[r2SCAN+rVV10] freestanding Hf0.5Zr0.5O2 membrane with (001) faces and 3 cation layers, derived from the polar oIII polymorph (Pca2_1), polarization along c, alternating Hf and Zr planes, 1 F⁻ adsorbed on the positive surface and as many O replaced by F on the negative surface per 26 Å² cell (remark: the same calculation in HSE06 missed its lab check; the k-mesh can miss a band edge): ionisation energy (from the bulk band edge, polarization's positive face) = 6.83 eV, ionisation energy (from the bulk band edge, polarization's negative face) = 8.16 eV
[LC-ωPBE-D3(BJ)/SMD//B3LYP-D4] the aqueous cleavage of the Si-O bond of Si(OSiH3)(OH)2-OSiH3 (a cluster model of SiO2) by H3PO4, 3 further explicit waters, etchant at 1 mol/L, an alternative to the lowest path found, associative path (remark: this method missed its lab check): Gibbs energy barrier at 25 °C (largest rise from the reactants or any minimum reached first) = 76.9 kJ/mol
[PBE0-D3(BJ)//ωB97X-D3(BJ)] gaseous Zn(CH2tBu)Cl, name: chloro(neopentyl)zinc (remark: not checked against measurements): adiabatic ionization energy = 9.11 eV, adiabatic electron affinity = 0.28 eV, anion vertical detachment energy = 1.26 eV
[r2SCAN+rVV10] single W atom on a freestanding hexagonal-phase SiO2 bilayer, pristine (remark: this method missed its lab check; the top is a crossing of two electronic states): energy relative to the free atom (at the transition state for passing through) = 1.16 eV, energy relative to bulk W (at the transition state for passing through) = 9.52 eV
[rev-vdW-DF2//r2SCAN+rVV10] α-cristobalite SiO2(101) at a single-silanol coverage of 4.9 groups/nm², etch step (*O)3SiF + HCOOH(g) → (*O)2SiF(OCHO) + *OH (HCOOH breaking the Si-O back bond), 1.63 nm² supercell (remark: r2SCAN+rVV10 missed its lab check on barriers): activation barrier (from the adsorbed state) = 1.44 eV, transition-state energy (relative to the separated reactants) = 0.80 eV, reverse barrier = 0.10 eV
[r2SCAN+rVV10] single molybdenum adatom on suspended monolayer InSe without defects (remark: this method missed its lab check): binding energy (at its deepest site, against the free atom, positive if bound) = 2.49 eV, energy relative to bulk Mo (at its deepest site) = 3.50 eV
[ωB97M-V//ωB97X-D3(BJ)] gaseous SO3, name: sulfur trioxide (remark: not checked against measurements): adiabatic ionization energy = 12.87 eV, vertical electron affinity = 0.54 eV, anion vertical detachment energy = 3.48 eV
[r2SCAN] defect of charge +2 consisting of holes self-trapped as a peroxide in non-crystalline Ga2O3, located within a few Å of an O atom contributing to the VBM, whose bonds to Ga were originally 1.80, 1.87 and 2.13 Å long (remark: a learned potential made the glass; not checked against measurements, and a related check on crystals missed; a single hole may be bound too weakly; one site in one model; the holes would rather be in the valence band): effective correlation energy U = -0.32 eV
[r2SCAN on r2SCAN+rVV10 geometries] Si40O40N18C10H14 model of amorphous SiOCN with 11 at.% hydrogen, reaction Si-O + NH3 → Si-NH2 + H-O of one molecule with one Si-O bond, at one 1.68 Å bond picked for a low transition state, with the attacked Si bonded to 2 O, 1 N and 1 C, and the leaving O to 2 Si at an angle of 153° to the bond (remark: the same calculation in r2SCAN+rVV10 missed its lab check on reaction energies; the glass is a bond-switching model): reaction energy (from the free gas and the empty glass, negative if favourable) = -0.07 eV
[r2SCAN-D4//ωB97X-D3(BJ)] gas-phase dissociation guan → (CH3)2NCNCH(CH3)2 + NiPr, parent molecule: the neutral radical of the N,N'-diisopropyl-2-dimethylamidoguanidinato ligand (remark: not checked against measurements): bond dissociation energy at 0 K = 3.14 eV
[HSE06-D3//r2SCAN+rVV10] EtCOOH adsorbed on Si(100)-(2×1), with one Cl on each dimer atom, coverage 0.85 per nm², reacted: 1 of its O on 1 Si, 1 of its C on 1 Si, inserted into a surface bond, and in the surface 1 Si-Si bond opened (remark: not checked against measurements; other products may be lower): reactive adsorption energy from the gas (negative if exothermic) = -0.26 eV
[rev-vdW-DF2//r2SCAN+rVV10] Ru(0001) + 15.9 Br/nm² (adsorbed on the bare surface), removal of one surface atom as RuBr2(g), surface unit cell of 0.76 nm² (remark: not checked against measurements; a rebuilt layer, which a real surface needn't reach; an upper bound): removal energy (at the easiest site found, with any ligands taken from the surface) = 2.92 eV
[r2SCAN on PBEsol geometries] Mo in Im-3m, Cu on Mo's site at the ⟨100⟩ edge dislocation, Burgers vector ⟨100⟩, line along ⟨011⟩, glide plane (011), one defect per 8.9 Å of line (remark: this method missed its lab check in other metals): binding energy to the dislocation (positive if they attract) = 1.71 eV
[PBEsol on r2SCAN+rVV10 geometries] rutile-phase TiO2 containing 2 Al in place of Ti and 1 vacant O site per 16 formula units, lowest arrangement found, (100) film at -2% biaxial strain, space group Cm, the ideal rutile cell's axes (remark: this method missed its lab check; the rutile cell can't hold a distortion that may lower it): optical permittivity along a = 6.28, optical permittivity along b = 6.03, optical permittivity along c = 7.62
[rev-vdW-DF2] chd (1,3-cyclohexadiene) adsorbed on Rh(111), 1.57 nm² cell, chd: 1,3-cyclohexadiene: work function (2.5 per nm²) = 3.77 eV, mean Bader charge per adsorbate (2.5 per nm²) = -0.23 e
[r2SCAN on HSE06 geometries] bixbyite indium oxide in Ia-3, no. 206, Zn_In defect, charge +1, spin 1, on the In site with 6 O at a mean 2.19 Å, about C2 symmetry, nucleus: In with 6 O at 2.13 to 2.29 Å, 4.79 Å from the atom with the most spin, mean of 2 alike (remark: a lower, rearranged state exists; the sign means little, as η is near 1): quadrupole coupling eQVzz/h of ¹¹⁵In = -92.6 MHz
[r2SCAN+rVV10//rev-vdW-DF2] the reaction Al(CH3)2Br* → Al(CH3)2* + Br* on Al-terminated γ-TiAl(110) (remark: this method puts whole depositions too far uphill; the slab's lower magnetic state isn't used): reaction energy (each species adsorbed separately) = 0.41 eV
[B2GP-PLYP-D3(BJ)//ωB97X-D3(BJ)] loss of I⁻ from ZrOI on gas-phase electron attachment to leave neutral ZrO (remark: not checked against measurements; a ground state's spin is unsure): thermochemical threshold energy at 0 K = 0.60 eV
[detailed balance with unit sticking on r2SCAN+rVV10//rev-vdW-DF2] molecularly adsorbed H(acac) on Pt(111), Hacac: acetylacetone (enol) (remark: the same calculation in rev-vdW-DF2 missed its lab check on binding energies): log10 of the desorption rate constant in s⁻¹ (200 °C) = 2.0, log10 of the desorption rate constant in s⁻¹ (300 °C) = 5.0, log10 of the desorption rate constant in s⁻¹ (400 °C) = 7.0
[harmonic transition-state theory on rev-vdW-DF2] reaction of adsorbed Co(CH2CHCH2) with adsorbed H to give adsorbed Co and adsorbed CH3CHCH2 on Al/Co-terminated CoAl(110) (remark: this method missed its lab check on barriers; the program warned about an electronic state): log10 of the forward rate constant in s⁻¹ (200 °C, per site at unit coverages) = -2.0, log10 of the forward rate constant in s⁻¹ (300 °C, per site at unit coverages) = 0.5, log10 of the forward rate constant in s⁻¹ (400 °C, per site at unit coverages) = 2.2, log10 of the backward rate constant in s⁻¹ (300 °C, per site at unit coverages) = 3.8
[ωB97M-V/SMD//B3LYP-D4] cleavage of the Si–N bond of the silicon nitride cluster model Si(NH2)2F-N(SiH3)2 by H3PO4 in aqueous solution, 1 M etchant, 3 more waters treated explicitly, associative channel (remark: this method missed its lab check; the change with temperature is unreliable; probably overstates the barrier, as another protonated group would leave first; ωB97M-V's Si-N barriers are far below those from measured etch rates): Gibbs energy barrier at 80 °C (largest rise from the reactants or any minimum reached first) = 48.1 kJ/mol, log10 of the Eyring rate per bond in s⁻¹ (80 °C, 1 mol/L of etchant) = 5.8, Gibbs energy barrier at 160 °C (largest rise from the reactants or any minimum reached first) = 53.2 kJ/mol, log10 of the Eyring rate per bond in s⁻¹ (160 °C, 1 mol/L of etchant) = 6.5
[rev-vdW-DF2] rock salt vanadium carbide in Fm-3m, no. 225 (remark: not checked against measurements): harmonic free energy of formation at 200 °C = -0.526 eV/atom, harmonic free energy of formation at 300 °C = -0.523 eV/atom, harmonic free energy of formation at 400 °C = -0.521 eV/atom
[rev-vdW-DF2] CCHCHCHCCHC adsorbed on Ir(111) (remark: this method missed its lab check): formation energy (against CH4(g) and H2(g)) = 6.51 eV
[rev-vdW-DF2] H atom transfer from adsorbed CH3NC(CH2)N to the Si-terminated NiSi2(111) surface, leaving CH2NC(CH2)N* (remark: not checked against measurements): reaction energy (each species adsorbed separately) = 0.59 eV
[LAK on r2SCAN geometries] amorphous In-Ga-Zn oxide (In:Ga:Zn = 3:1:2), Zn atom (neighbours O at 1.93, 2.00 and 2.04 Å; H at 1.67 Å; nearest metal Zn at 2.66 Å; 1.67 Å from the defect) at an O vacancy holding one H (charge +1; as H on metal; the missing O was bonded to 2 In and 2 Zn; nearest metals Zn at 1.9 Å, In at 2.1 Å, In at 2.9 Å, Zn at 3.1 Å and Ga at 3.1 Å) (remark: such values missed their lab check; a learned potential made the glass): quadrupole coupling C_Q of ⁶⁷Zn = 18.9 MHz, field-gradient asymmetry η = 0.69
[HISS] Si dangling bond back-bonded to two Si and one O near the interface of the HfO2/SiO2/Si(001) stack, 0.6 Å into the Si from interface 1, the upper (001) face of Si against SiO2, total charge 0, reaction: Si-H + NH3 → Si-NH2 + H2 (remark: one path at one site in one model; not checked against measurements): energy of the initial state relative to the neutral passivated site alone and NH3 in the gas = 0.52 eV, energy of the transition state relative to the neutral passivated site alone and NH3 in the gas = 2.24 eV, energy of the final state relative to the neutral passivated site alone and NH3 in the gas = 0.53 eV
[collision-limit rate theory on PW6B95-D3(BJ)//ωB97X-D3(BJ)] gas-phase ligand-exchange reaction Al(CH3)2Cl + SiH3N(CH3)2 → Al(N(CH3)2)(CH3)2 + SiH3Cl (remark: not checked against measurements; no saddle was found, and the real rate may be far lower): log10 of an upper bound on the rate constant in cm³ molecule⁻¹ s⁻¹ (100 °C, high-pressure limit) = -15.4, log10 of an upper bound on the rate constant in cm³ molecule⁻¹ s⁻¹ (200 °C, high-pressure limit) = -14.4, log10 of an upper bound on the rate constant in cm³ molecule⁻¹ s⁻¹ (300 °C, high-pressure limit) = -13.7, log10 of an upper bound on the rate constant in cm³ molecule⁻¹ s⁻¹ (400 °C, high-pressure limit) = -13.2
[r2SCAN] a-In–Ga–Zn–O with cation ratio In:Ga:Zn = 3:1:1, H atom (neighbours Zn at 1.68 Å (which has 3 O), In at 1.84 Å (5 O); nearest O at 2.73 and 2.78 Å) at an O vacancy holding two H (charge 0; as two H on metals; the missing O was bonded to 3 In; nearest metals In at 2.0 Å, In at 2.2 Å, In at 2.5 Å, Zn at 2.6 Å and In at 3.6 Å) (remark: such values missed their lab check, which had only other elements; a learned potential made the glass): quadrupole coupling C_Q of ²H = 0.072 MHz, field-gradient asymmetry η = 0.18
[r2SCAN + defect scattering theory] Nb (niobium) in Im-3m, no. 229, Bi_Nb defect: residual resistivity in the dilute limit = 6.32 μΩ cm per at.%
[r2SCAN] an O vacancy in amorphous In-Ga-Zn oxide (In:Ga:Zn = 4:1:1) (remark: a learned potential made the glass; not checked against measurements; the RPA puts such levels lower in energy; leaves out sites that trap nothing; some of its traps are shallow in r2SCAN, and may ionise in a larger cell): standard deviation over sites of the transition level (+2/0) = 0.31 eV, standard deviation over sites of the transition level (+2/0, after any downhill hop at each charge) = 0.29 eV, standard deviation over sites of the transition level (+2/0, with both charges kept at one site) = 0.29 eV
[r2SCAN+rVV10] AbA/CaC/AcA/CbC/BcB-stacked 5-layer WSe2, bottom-up stacking notation, uppercase anions: lattice constant (fixed at the lone layer's) = 3.303 Å
[r2SCAN+rVV10] lone potassium adatom on suspended monolayer graphene with a subnanometre one-ring pore (six C atoms removed) whose 6 edge atoms are each capped by one hydrogen atom, at the site where it adsorbs: Bader charge of K = 0.90 e, Hirshfeld moment of K = 0.00 μB, net spin moment = 0 μB, shortest K-C distance = 2.92 Å